[ωB97M-V//ωB97X-D3(BJ)] gaseous Mo(CO)5(PMe3), name: pentacarbonyl(trimethylphosphine)molybdenum: C 2p character of the excess-electron orbital in the fragmented anion = 45 %, Mo 4d character of the excess-electron orbital in the fragmented anion = 20 %, O 2p character of the excess-electron orbital in the fragmented anion = 18 %, excess-electron MO character beyond the occupied free-atom AO shells in the dissociated anion = 8 %, square root of the mean-square radius of the fragmented anion's excess-electron orbital = 2.3 Å